Task: estimate the DFT-LDA result for Nb3W4Mo (P4/mmm) (-3% uniaxial strain along [110]).
Answer: reflectivity R(λ = 589 nm) 56.65 %, absorption index k at 589 nm 3.455, refractive index at a wavelength of 193 nm 0.994 and absorption index k at 193 nm 2.886

Q: What does r2SCAN meta-GGA give for the tin indium nitride Sn3InN (Pm-3m, #221)?
A: The reflectivity R(λ = 589 nm) is 77.22 %, the refractive index at a wavelength of 589 nm is 2.552, the absorption index k at 589 nm is 5.675, the refractive index at a wavelength of 193 nm is 0.567 and the absorption index k at 193 nm is 2.031.

Task: estimate the DFT (PBEsol) result for BAl4N2P3 (I-4m2).
Answer: reflectivity R(λ = 589 nm) 24.30 %, refractive index at a wavelength of 589 nm 2.879, absorption index k at 589 nm 0.407, refractive index at a wavelength of 193 nm 2.243 and absorption index k at 193 nm 2.307

Task: estimate the DFT (PBEsol) result for intermetallic Sc4FePt (P4/mmm, #123).
Answer: reflectivity R(λ = 589 nm) 48.88 %, refractive index at a wavelength of 589 nm 2.485, refractive index at a wavelength of 193 nm 1.148 and absorption index k at 193 nm 2.240

Task: estimate the GAM result for the barium copper oxide Ba2CuO3 (Immm, #71) (+3.6% biaxial strain in the (001) plane).
Answer: reflectivity R(λ = 589 nm) 11.60 %, refractive index at a wavelength of 589 nm 2.002, absorption index k at 589 nm 0.214, refractive index at a wavelength of 193 nm 2.122 and absorption index k at 193 nm 0.894

In experiments on unstrained MgSiO3 (clinoenstatite), the refractive index is 1.654 (at 589 nm, single listed index).
Task: estimate the HSE06+BSE result for ilmenite-type magnesium metasilicate (-1.5% biaxial strain in the (11-20) plane).
Answer: reflectivity R(λ = 589 nm) 7.961 %, refractive index at a wavelength of 589 nm 1.786, refractive index at a wavelength of 193 nm 2.024 and absorption index k at 193 nm 0.000

Q: What does r2SCAN meta-GGA give for Cd3SbBr3 (Pm-3m, #221) (-2.4% biaxial strain in the (111) plane)?
A: The reflectivity R(λ = 589 nm) is 25.90 %, the refractive index at a wavelength of 589 nm is 2.842, the absorption index k at 589 nm is 0.763, the refractive index at a wavelength of 193 nm is 1.460 and the absorption index k at 193 nm is 1.205.

Q: What does DFT (PBEsol) give for discandium carbide (P-3m1, #164) (at 4 GPa)?
A: The reflectivity R(λ = 589 nm) is 36.87 %, the refractive index at a wavelength of 589 nm is 2.515, the absorption index k at 589 nm is 1.892, the refractive index at a wavelength of 193 nm is 1.822 and the absorption index k at 193 nm is 1.778.

Q: What does DFT (PBEsol) give for the strontium scandium ruthenium oxide Sr2ScRuO6 (P-1, #2)?
A: The reflectivity R(λ = 589 nm) is 27.74 %, the refractive index at a wavelength of 589 nm is 3.009, the absorption index k at 589 nm is 0.765, the refractive index at a wavelength of 193 nm is 2.220 and the absorption index k at 193 nm is 1.295.

Q: What does r²SCAN-L give for the silver tungsten bromide Ag2WBr6 (R-3, #148) (+1.5% biaxial strain in the (0001) plane)?
A: The reflectivity R(λ = 589 nm) is 13.88 %, the refractive index at a wavelength of 589 nm is 1.977, the absorption index k at 589 nm is 0.565, the refractive index at a wavelength of 193 nm is 2.189 and the absorption index k at 193 nm is 1.026.

Task: estimate the r2SCAN meta-GGA result for intermetallic Cu4Al (P2_13, #198) (+1% biaxial strain in the (001) plane).
Answer: reflectivity R(λ = 589 nm) 67.30 %, refractive index at a wavelength of 589 nm 2.350, absorption index k at 589 nm 4.185, refractive index at a wavelength of 193 nm 1.067 and absorption index k at 193 nm 1.769

Task: estimate the rev-vdW-DF2 result for HgSnSeTe (P63mc) (at 1.5 GPa).
Answer: reflectivity R(λ = 589 nm) 40.77 %, refractive index at a wavelength of 589 nm 3.894, absorption index k at 589 nm 1.532, refractive index at a wavelength of 193 nm 1.159 and absorption index k at 193 nm 1.942